molybdenum (Mo) in Im-3m, ordered alloy with Ge on 1 of 16 Mo sites, neutral Mo15Ge supercell, space group Pm-3m, uniaxial tension along [100], transverse stresses relaxed
functional: r²SCAN
lateral strain ε_lat normal to the plane containing the load axis and [010] at 15% longitudinal tensile strain: -4.6 %
lateral strain ε_lat normal to the plane containing the load axis and [010] at 17.5% longitudinal tensile strain: -5.8 %

H interstitial near the amorphous Al2O3/amorphous SiO2 interface, depth of 3.6 Å in amorphous SiO2 from interface 1, 1 O neighbor(s) in charge state +1, 1 Si neighbor(s) in charge state -1
functional: HSE
remark: one site in one model; its depth differs with its charge; this method missed its lab check
disproportionation energy U_eff for 2 D^q → D^(q+1) + D^(q−1), q = 0: -3.11 eV

ditantalum nitride (Ta2N) in P-3m1, free-standing 0.7 nm thick (01-11) film, 9 atomic layers thick, terminated on each side by Ta 0.18 Å above the next N plane before relaxation, current in the [11-2-3] direction at 300 K
functional: PBEsol + non-self-consistent spin-orbit coupling on rescaled r2SCAN geometries
remark: not checked against measurements
conductance per unit width in the ballistic limit: 3.91 G₀/nm
area-specific ballistic conductance G_bal/A: 0.434 ×10¹⁵ S/m²
ratio of ballistic conductance per cross-sectional area to that of the bulk: 0.540
CRTA conductivity divided by the bulk value at identical τ: 0.321

F-transfer step from adsorbed PtF3 to the Pt(111) surface, PtF3* → PtF2* + F*
functional: harmonic transition-state theory on optB88-vdW//rev-vdW-DF2
remark: the same calculation in rev-vdW-DF2 missed its lab check on barriers
log₁₀ of the forward rate constant kf (s⁻¹) at 200 °C: 3.2
log₁₀ of the forward rate constant kf (s⁻¹) at 300 °C: 4.8
log₁₀ of the forward rate constant kf (s⁻¹) at 400 °C: 6.0
log10 kb (s⁻¹ per site, unit coverages) at 300 °C: 7.3

single Ag adatom at a triangular-microfacet step edge (B step) on the (0001) face of Zr
functional: transition-state theory on PBEsol
remark: the same calculation in r2SCAN+rVV10 missed its lab check on barriers
hopping rate per path along the step edge, at its foot, at 25 °C: 4.8e+07 s⁻¹
hopping rate per path along the step edge, at its foot, at 100 °C: 3.7e+08 s⁻¹
hopping rate per path along the step edge, at its foot, at 250 °C: 3.8e+09 s⁻¹
hopping rate per path along the step edge, at its foot, at 400 °C: 1.4e+10 s⁻¹

amorphous phase of In-Ga-Zn-O with 1:1:2 cation stoichiometry, Zn atom (bonded to 5 O; 3.77 Å from the defect) at interstitial H (charge -1; as H on metal; nearest metals Zn at 1.6 Å, Zn at 1.9 Å, Ga at 2.5 Å, Zn at 2.6 Å and Ga at 3.0 Å)
functional: HSE06 on r2SCAN geometries
remark: such values missed their lab check; a learned potential made the glass; usually not the lowest form at this charge; the sign means little, as η is near 1
zinc-67 quadrupolar coupling C_Q: -12.7 MHz

(010)-oriented monoclinic ZrO2 between two (001)-oriented TiN electrodes with O added at an areal density of 5.5 nm⁻², N atom (bonded to 4 Ti at 1.99 to 2.19 Å; 3.6 Å from the defect's centre; in the electrode's outer plane) at interstitial O (2.5 Å into the monoclinic ZrO2(010) from the electrode's outer plane) in a stack
functional: PBEsol ΔSCF on r2SCAN geometries
remark: atoms' shifts narrowly missed their lab check; one small model of the interface; includes a wider rearrangement of the stack; atoms move off their sites
Fermi-level-referenced N 1s binding energy (calibrated with one measured line): 396.41 eV
N 1s BE shift vs. the mean BE inside the defect-free electrode: -0.98 eV
initial-state (IS) core-level shift ΔEIS of N 1s, with the mean binding energy inside the electrode of the defect-free system taken as zero: -0.87 eV
total minus initial-state N 1s core-level shift, both measured from the mean line inside the electrode in the defect-free model: -0.11 eV

amorphous phase of In-Ga-Zn-O with 3:1:1 cation stoichiometry, O atom (of a hydroxyl; neighbours In at 2.10 Å (which has 6 O), In at 2.11 Å (5 O), In at 2.25 Å (6 O); H at 0.991 Å; 0.99 Å from the defect) at interstitial H (charge +1; as a hydroxyl; nearest metals In at 2.3 Å, In at 2.6 Å, In at 2.7 Å, In at 2.9 Å and In at 3.3 Å), spectral broadening 1 eV, measured ZnO peak used as the energy calibration standard
functional: r2SCAN with half a core hole
remark: not checked against measurements; a learned potential made the glass; includes a lasting rearrangement of the glass
O K-edge XAS peak cross-section (1st of 3 peaks): 0.79 Mb
σ_abs at O K-edge peak 2 of 3: 1.15 Mb
O K-edge NEXAFS cross section at the 3rd of 3 maxima: 0.91 Mb

Zn_Hf near the a-HfO2/a-InGaZn4O7 interface, d = 2.5 Å from interface 1 into a-HfO2, local coordination 7 × O
functional: HSE
remark: one site in one model
total spin magnetic moment (q = +2): 0.00 μ_B
Zn–O bond length, the shortest bond of the Zn atom, in charge state +2: 1.955 Å
IAO charge of the Zn atom, charge state +2: 1.52 e

V_O defect in amorphous In-Ti oxide, In/Ti = 5/1, avg. over sites
functional: DD-PBE0 + transition-state theory with r2SCAN prefactors
remark: a learned potential made the glass; not checked against measurements
log10 of the vacancy jump rate in Hz at 100 °C, lowest-barrier jump, charge state +2: 5.5
log10 of the vacancy jump rate in Hz at 250 °C, lowest-barrier jump, charge state +2: 7.6

H in place of one Si atom 2.5 Å below the Si-terminated tetragonal MoSi2(112) surface, H sits at the side of the vacancy, whose formation is included
functional: rev-vdW-DF2
remark: this method missed its lab check on pure metals; metastable, as a structure with a displaced host atom lies lower
E_sub(H_Si), references ½ H2 gas and solid Si: 1.69 eV
ΔE_seg (this site minus the equivalent site at 4.4 Å depth): -0.68 eV

HCOOH* → CHOH* + O* on Cp-precovered Ir(111) (1.9 Cp/nm²), simulation cell of 1.61 nm² in the surface plane
functional: harmonic transition-state theory on RPBE//rev-vdW-DF2
remark: the layer has a lower arrangement that the search missed; the reactant is unbound in this method, so this means little
log₁₀ of the forward rate constant kf (s⁻¹) at 200 °C: 1.4
log₁₀ of the forward rate constant kf (s⁻¹) at 300 °C: 3.3
log₁₀ of the forward rate constant kf (s⁻¹) at 400 °C: 4.5